DD-PBE0 on HSE06 geometries run on baddeleyite-type hafnia, (Sn_{Hf} + Al_{Hf}) complex, charge 0, spin 1/2, about C1 symmetry, nucleus: Hf with 7 O at 2.03 to 2.28 Å, 2.28 Å from the atom with the most spin (remark: a lower, rearranged state exists; the isotropic part lacks core polarization) finished: Hf-177 isotropic HFCC = -15.3 MHz, dipolar ¹⁷⁷Hf hyperfine coupling constant T (A∥ = a_iso + 2T) = -0.78 MHz
PBEsol on HSE06 geometries run on tetragonal hafnium orthosilicate [I4₁/amd], (V_{O} + B_{Si}) complex, charge 0, spin 1/2, about Cs symmetry, nucleus: Hf with 8 O at 2.12 to 2.29 Å, 6.58 Å from the atom with the most spin (remark: hardly checked against measurements for such a metal; the orbital term is left out, and may be large; the isotropic part lacks core polarization) finished: Hf-177 isotropic HFCC = 21.9 MHz, dipolar ¹⁷⁷Hf hyperfine coupling constant T (A∥ = a_iso + 2T) = 0.70 MHz
HSE06 hybrid DFT run on ordered Hf₀.₅Zr₀.₅O₂ [Pc], (V_{O} + Ga_{Hf}) complex, polar orthorhombic phase, Hf and Zr in alternate (001) planes, charge +2, spin 1/2, on the O site with 2 Hf and 1 Zr at a mean 2.11 Å, about C1 symmetry, nucleus: Hf with 7 O at 2.01 to 2.41 Å, 2.41 Å from the atom with the most spin (remark: the isotropic part lacks core polarization) finished: Hf-177 isotropic HFCC = -9.19 MHz, dipolar ¹⁷⁷Hf hyperfine coupling constant T (A∥ = a_iso + 2T) = -0.65 MHz